- CrNiO$_4$, nanosheet: PBEsol length of lattice vector a 2.827 Å, unit cell dimension b 4.890 Å, mean NN distance 1.879 Å, height difference Δz between the highest and lowest atoms 1.887 Å, mean separation ⟨d⟩ between nickel and its 6 closest neighbors 1.878 Å